First-principles data

crystal; symmetry; case; functional; result
scandium oxide (Sc₅O); C2/c; (111) face; r2SCAN; surface energy 1.3 J m⁻²
WZ gallium arsenide; -; -; r2SCAN; "maximum M_2 (longitudinal acoustic mode) 54.57 10⁻¹⁵ s³/kg; maximum Brillouin figure of merit n⁷p²/(ρv) 1292 10⁻⁹ m² s/kg; pressure derivative of the average refractive index (dn/dP) -26.24 10⁻³ per GPa; highest photoelastic stress coefficient 16.93 per TPa"
Na5TaO5; C2/c; -; r2SCAN; ΔH_f -2.2 eV atom⁻¹
Ba₃(BO₃)P; P6₃/mmc; temperature: 300, mass of: P, mass: 121.8; Boltzmann equation in r2SCAN+rVV10, with P's mass set to 121.8; "off-diagonal share of the phonon thermal conductivity at 300 K from r2SCAN Boltzmann transport with one atomic species assigned a different mass 8.42 %; r2SCAN BTE 4ph share of heat-carrying phonon scattering at T = 300 K with mass substitution on one element 12.1 %; phonon mean free path at 50% cumulative lattice thermal conductivity at 300 K (BTE, r2SCAN, one element's mass changed) 14.4 nm; κ_ph,a (300 K, r2SCAN BTE, modified mass for one atomic species) 1.82 W/m·K; b-direction κ_ph at 300 K from the Peierls–Boltzmann equation at the r²SCAN level, with one element assigned a different atomic mass 1.82 W/m·K; phonon thermal conductivity in the c direction at 300 K from the BTE with r2SCAN force constants and one element assigned a different mass 1.41 W/m·K"